Calculated properties

We ran HSE06 on r2SCAN+rVV10 geometries on layered hexagonal BeO with buckling suppressed by constraint (cell relaxed to zero stress) (remark: not checked against measurements) and found that its highest filled level relative to the wurtzite phase's (aligned at the anions) is -0.22 eV and its lowest empty level relative to the wurtzite phase's (aligned at the anions) is -2.00 eV.
When anion-site Se-doped (8.33%) layered hexagonal ZnO, constrained flat (Zn48O44Se4 cell at its equilibrium lattice parameters) is calculated with HSE06 on r2SCAN+rVV10 geometries (remark: not checked against measurements), the highest filled level relative to the wurtzite phase's (aligned at the anions) is -0.02 eV and the lowest empty level relative to the wurtzite phase's (aligned at the anions) is 0.01 eV.
We ran HSE06 on r2SCAN+rVV10 geometries on (Zn, Sn)-codoped GaN in the rocksalt structure (16.7% and 16.7% of cation sites, respectively) (cell and ions relaxed to zero stress, single Ga32Zn8Sn8N48 SQS cell) (remark: not checked against measurements) and found that its highest filled level relative to the wurtzite phase's (aligned at the anions) is -0.28 eV and its lowest empty level relative to the wurtzite phase's (aligned at the anions) is -0.21 eV.